DFT results

Within r²SCAN+rVV10 shifted to the HSE06 gap, Cs4Re6(CN)4S9 in P-1, #2 is found to have a refractive index at 589 nm (at 23° from b) of 2.51, a refractive index at 589 nm (nearly perpendicular to the bc plane) of 2.52 and a refractive index at 589 nm (at 34° from c) of 3.00. Within r²SCAN+U+rVV10, nickel cobalt chloride (NiCoCl4) in P2/m, #10 is found to have a hole density of states mass of 5.9 m_e, an effective density of valence states at 300 K of 3.6e+20 per cm³ and a distance to the next valence band of its spin of 0.01 eV.